Calculated properties

At the SevenNet-l3i5 (machine-learned potential) level, a substitutional gold impurity at the platinum site (AuPt) (next to 3 Fe, 1 Mo and 4 Sn) in MoFePt2Sn2 (space group R3m, no. 160) (1/8 substitution) shows an energy of substitution of 1.33 eV. According to HSE06@PBE, a neutral phosphorus antisite on the arsenic site (PAs) (site 2 of 5) in In5AlPAs5 (space group P1, no. 1) (simulation box of 24 atoms) has a calculated maximum gap around the Fermi energy of 0.806 eV and a calculated HOMO-LUMO energy gap ΔE_HL of 0.806 eV. At the vdW-DF-cx level, a (001)-oriented surface of ordered Zr0.5Ti0.5O2 (space group P2_1, no. 4) (10.1-Å-thick slab) shows a CBM depth below vacuum of 1.53 eV. At the DFT (LDA) level, a (100)-oriented surface of ordered Sn0.5Si0.5O2 (space group Pmn2_1, no. 31) (5.9-Å-thick slab) shows an IP of 7.60 eV.